Simulation summary

TiAu2Cd in Fm-3m by DFT-PBEsol (remark: without LO-TO splitting) -> highest Γ-point phonon frequency 168 cm^-1
NiAlP in P4/nmm by DFT (r2SCAN) -> enthalpy of formation -0.45 eV per atom
InNa2PS4 in I-42m by DFT (r2SCAN) -> D_calc 2.691 g/cm3, ⟨dNN⟩ 2.382 Å, unit-cell edge length a 7.065 Å, lattice constant c 7.914 Å, In-site bond length averaged over the 8 nearest neighbours 3.387 Å
TaMoRuPt in Pmmm by DFT-PBEsol (remark: without LO-TO splitting) -> highest Γ-point phonon frequency 225 cm^-1
ScLuY6O2 in Fm-3m by hybrid DFT (HSE06) -> mean atomic volume 23.7 Å³ per atom
Sc2SeS in R3m by DFT (LDA) -> enthalpy of formation -1.97 eV per atom
Zn5S2SeTe2 in Cm, biaxial ε∥ = -2%, (001) plane by DFT-PBEsol -> mean atomic volume 22.6 Å³ per atom
CaSr2Te3 in P-3m1 by DFT-PBEsol -> lowest optical phonon frequency at Γ (imaginary shown as negative) 66.36 cm^-1, average ε∞ 6.498, isotropically averaged refractive index n(λ → ∞) 2.549, birefringence Δn (ne − no) 0.003